First-principles data

With r2SCAN+rVV10, we obtain for Pca2₁ HfO₂ with 6.25% Si on the cation sites (polar-phase (111) in-plane lattice, ε∥ = +2%, this phase in its lowest-energy epitaxial orientation, single quasirandom Hf₃₀Si₂O₆₄ supercell) (remark: the best-oriented polar phase is strongly distorted) an effective coordination number of Si of 5.0, a mean bond length of Si of 1.783 Å, an effective coordination number of Hf of 6.3, a mean bond length of Hf of 2.116 Å, an effective coordination number of O of 3.0 and a mean bond length of O of 2.079 Å.

Calculations on polar orthorhombic (Pca21) Hf0.5Zr0.5O2 with Si on 6.25% of the cation sites ((111) film at -1% biaxial strain, one quasi-random Hf15Zr15Si2O64 cell) with r2SCAN+rVV10 yield an effective coordination number of Si of 5.3, a mean bond length of Si of 1.794 Å, an effective coordination number of Hf of 6.3, a mean bond length of Hf of 2.107 Å, an effective coordination number of Zr of 6.5 and a mean bond length of Zr of 2.129 Å.

Calculations on Pca2₁ ZrO₂ with 6.25% Si on the cation sites (polar-phase (001) in-plane lattice, ε∥ = +1%, this phase in its lowest-energy epitaxial orientation, single quasirandom Zr₃₀Si₂O₆₄ supercell) with r2SCAN+rVV10 (remark: the best-oriented polar phase is strongly distorted) yield an effective coordination number of Si of 4.8, a mean bond length of Si of 1.734 Å, an effective coordination number of Zr of 6.3, a mean bond length of Zr of 2.133 Å, an effective coordination number of O of 3.0 and a mean bond length of O of 2.085 Å.

With r2SCAN+rVV10, we obtain for Pca2₁ HfO₂ with 3.12% Si on the cation sites (fully relaxed, single Hf₃₁SiO₆₄ SQS) an effective coordination number of Si of 5.3, a mean bond length of Si of 1.816 Å, an effective coordination number of Hf of 6.6, a mean bond length of Hf of 2.125 Å, an effective coordination number of O of 3.3 and a mean bond length of O of 2.106 Å.

With r2SCAN+rVV10, we obtain for antipolar orthorhombic (Pbca) HfO2 with Si on 12.5% of the cation sites, with the dopants clustered on neighbouring sites (variable-cell relaxation to zero stress, Hf₂₈Si₄O₆₄ supercell) an effective coordination number of Si of 4.9, a mean bond length of Si of 1.749 Å, an effective coordination number of Hf of 6.7, a mean bond length of Hf of 2.128 Å, an effective coordination number of O of 3.0 and a mean bond length of O of 2.043 Å.